First-principles data

| formula | symmetry | system | theory | remark | result |
|---|---|---|---|---|---|
| the gas-phase dissociative electron attachment e⁻ + SiCl3(OMe) → SiCl2(OMe) + Cl⁻ | - | - | r2SCAN-D4//ωB97X-D3(BJ) | not checked against measurements | thermochemical threshold energy at 0 K 1.11 eV |
| PdAl | P213 | interstitial Al | RPBE + dilute-defect thermodynamics | not checked against measurements | effective formation energy at low temperature (stoichiometric crystal) 3.53 eV |